Calculated properties

At the DFT-r2SCAN level, Sc4SbPTe2 in P2/m, monoclinic shows a bulk modulus K of 74 GPa. According to DFT-r2SCAN, KBi4F13 in I-4, tetragonal has a hull distance of 0.0 meV per atom, an atomization energy per atom of 3.88 eV per atom, a mass density of 7.18 g/cc and a formation energy per atom including spin-orbit coupling of -2.554 eV per atom. At the DFT-r2SCAN level, Fr3RuH7 in Fmm2 shows an energy spacing of the two uppermost valence bands of 0.00 eV. At the r²SCAN shifted to the HSE06 gap level, SrGaIrO5 in C2/c shows an index of refraction at 589 nm for light polarized 8° from the c-axis of 3.37, an index of refraction along b at a wavelength of 589 nm of 2.60 and a refractive index at 589 nm nearly normal to the bc plane of 2.71. At the r²SCAN+U level, TiTaO4 in Cmm2 shows a ΔE to next VB (same spin) of 0.42 eV. According to DFT-r2SCAN, LuOsH5 in Cmcm, orthorhombic has a shortest Os–H bond length of 1.68 Å and a shortest Lu–H bond length of 2.22 Å. At the DFT-r2SCAN level, Ta3AlB4 in Pmmm, orthorhombic shows a partial DOS of Ta 5d states at EF per eV and Ta atom of 0.92, a partial DOS of Al 3p states at EF per eV and Al atom of 0.16 and a partial DOS of B 2p states at EF per eV and B atom of 0.086. According to r²SCAN+rVV10, C10H8O6Zn in C2/c, monoclinic has an electron m* (∥ a) of 2.1 m_0, an electron effective mass along the b axis of 8.2 m_0 and an out-of-plane (⊥ ab) electron effective mass m* of 18 m_0.